Computed values

We ran DFT (r2SCAN) on the (401) surface of Mo4Cr4Re4Si23 (space group C2) (no spin) and found that its work function Φ is 4.5 eV. We ran DFT (r2SCAN) on AlB2-type HfB2(10-12) and found that its work function Φ is 4.0 eV. Experiment gives HfB2 (P6/mmm) a work function of 3.5 eV (thermionic emission). We ran DFT (r2SCAN) on a (112)-oriented surface of TiV4MnRu2 intermetallic (space group #123) and found that its work function Φ is 4.2 eV. We ran r2SCAN+rVV10 on a (001)-oriented surface of potassium tin oxide (K5SnO3) (space group #12) and found that its work function Φ is 1.4 eV. We ran DFT (r2SCAN) on a (10-1)-oriented surface of Mn2Ni3Ga intermetallic (space group #12) and found that its work function Φ is 4.7 eV. When a (001)-oriented surface of ytterbium cobalt germanide (YbCoGe2) (space group #63) (spin-restricted) is calculated with DFT (r2SCAN), the work function Φ is 4.2 eV. When a (02-21)-oriented surface of Ni2In3 intermetallic (space group #164) (spin-restricted) is calculated with DFT (r2SCAN), the work function Φ is 4.3 eV. When Nb2CSe2(0001) (space group #166) is calculated with DFT (r2SCAN), the work function Φ is 5.3 eV.